First-principles data

(112)-oriented Ga5PdTm surface in P4/mmm, #123
functional: DFT-r2SCAN
work function: 4.33 eV

NiAg2F4 in P21/c, #14
functional: DFT-r2SCAN
net magnetic moment μ: 0.00 μ_B/atom

(112)-oriented Al2Zn2Ce surface in I4/mmm, #139
functional: DFT-r2SCAN
remark: on (112), with the saddle 0.74 eV below the gas
DFT-r2SCAN reaction barrier for CO2 dissociation starting from the free molecule and clean surface: 0.00 eV

ZnInGaO4 in R3m
functional: DFT-r2SCAN
ρ: 6.37 g cm⁻³
E_hull (compound itself excluded from the hull): 23 meV per atom
cohesive energy per atom: 4.43 eV per atom
expt.: ZnInGaO4 (amorphous): density 5.9 g/cm³ (film, X-ray reflectivity)